| Compound | Symmetry | System | Functional | Remark | E_form [eV atom⁻¹] |
|---|---|---|---|---|---|
| Ge₂SbGaS₅ | P3m1, no. 156 | - | PET-MAD-S 1.6 (machine-learned potential) | doubtful: it includes the strain energy of another functional's geometry | -0.32 |
| CdBe₃SSe₃ | R3m, no. 160 | - | WC | - | -0.73 |
| ScGeGaTe₄ | I4̄m2, no. 119 | - | PET-MAD-S 1.6 (machine-learned potential) | - | -0.47 |
| Li₁₆Ta₂N₈O | R3̄, no. 148 | - | SevenNet-0 (machine-learned potential) | - | -0.95 |
| PtIrNi₂Si₄ | Pm, no. 6 | - | PBE | doubtful: it includes the strain energy of another functional's geometry | -0.58 |
| hexagonal FeTe | P63/mmc | started as P63/mmc | LAK | doubtful: it includes the strain energy of another functional's geometry | 0.44 |
| Mg3V2Ga | Fd-3m | - | PBE | - | 0.05 |
| ScV₂N₂I | P6̄m2, no. 187 | - | TPSS | doubtful: it includes the strain energy of another functional's geometry | -0.71 |